Sc(SeO3)Cl(010) slab in Pnma, orthorhombic | r²SCAN+rVV10 | electron affinity (semilocal DFT): 3.54 eV | semilocal ionisation potential IP = E_vac − E_V: 7.90 eV
Zr6PtSn(221) slab in Pm-3, cubic | DFT-r2SCAN | specific surface energy: 1.7 J/m2
Mg2Au5Ga in Pbam, orthorhombic | DFT-r2SCAN | V/N: 17 Å³ per atom
Ti16C5N3(100) slab in Cm, monoclinic | DFT-r2SCAN | specific surface energy: 2.4 J/m2
Ga3AlP4 in I-42m | DFT-r2SCAN | K_0: 88 GPa
CBrF3 in P21, monoclinic | r²SCAN+rVV10 | mass density: 2.95 g/cm³ | atomisation energy per atom: 3.81 eV per atom
Mg2WMoO6 in P1, triclinic | r²SCAN+U | shear modulus of elasticity: 85 GPa | Young's modulus: 221 GPa
huntite-type YbAl3(BO3)4 | DFT-r2SCAN | heat of formation: -3.0 eV per atom
ordered In0.75Al0.25As in P-43m, cubic | r²SCAN+rVV10 | mass density: 5.23 g/cm³ | energy above the convex hull of competing phases: 8 meV per atom | atomisation energy per atom: 3.41 eV per atom
Hg3W2O9 in P21/m, monoclinic | DFT-HSE06 | static ε_r: 7
Sc4HfN4 in I4/m, tetragonal | DFT-r2SCAN | heat of formation: -1.9 eV per atom
PbFCl-type ZrOS, V_O | the study of a defect in HSE06 (on r²SCAN+rVV10's structures) | depth of the deepest anion vacancy level from the nearest band edge (HSE06): 0.76 eV | E_C − E_D (HSE06): 0.51 eV
Be2Si2AsP3 in C2, interstitial Ga | a hydrogen-like model (on r²SCAN's band mass) (remark: a hydrogen-like estimate) | donor level below the CBM: 0.05 eV
Au3SnBi2 in Cmcm, orthorhombic | DFT-HSE06 | calculated band-gap energy: 0.0 eV
Li2Zn2Mo2O9 in P-3c1, trigonal | DFT-HSE06 | calculated direct band gap: 3.74 eV | calculated band-gap energy (incl. SOC): 3.73 eV | mass density: 4.92 g/cm³ | energy above the convex hull of competing phases: 67 meV per atom
SnTe3(113) slab in P4/mmm, tetragonal | r²SCAN+rVV10 | specific surface energy: 0.4 J/m2
AuCu3-type PrSn3 | r²SCAN+rVV10 | mass density: 7.69 g/cm³ | energy above the convex hull of competing phases: 29 meV per atom | DOS at the Fermi level: 0.63 per eV per atom
ThW2Si2C(103) slab in P4/mmm, tetragonal | DFT-r2SCAN | electron work function: 3.8 eV
3C-SiC in F-43m, cubic | r²SCANh | calculated band-gap energy: 2.3 eV [lab value: band gap = 2.2 eV (3C, 298 K)]
Ti6ZnGa(010) slab in Pmm2, orthorhombic | RPBE | DFT-RPBE CO adsorption energy: -2.91 eV
Rb2AgVSe4 in Fddd, orthorhombic, start: r²SCAN | GW (G₀W₀@r²SCAN) | calculated band-gap energy: 2.3 eV
Mo3Mn3C(311) slab in Fd-3m, cubic | DFT-r2SCAN | specific surface energy: 2.7 J/m2
ordered Sb2Se0.75S2.25 in P-1, triclinic | r²SCAN+rVV10 | net magnetic moment μ: 0.0 Bohr magnetons per atom
Pb3(AsO4)2(11-26) slab in R-3m, rhombohedral | DFT-r2SCAN (remark: perhaps lowered by a distortion) | specific surface energy: 0.4 J/m2